Calculated properties

RPBE run on a single Ru adatom on Cu(111) with Ru in a quarter of its top layer (remark: not checked against measurements; the adatom is metastable, as it's lower once it enters or rearranges the surface; it may sink or react before it hops; functionals disagree on its spin; the slab's magnetism may be an artefact; the added element's arrangement is assumed) finished: surface migration energy by the hopping mechanism, easiest direction = 0.597 eV, Ea for exchange with a surface atom = 0.895 eV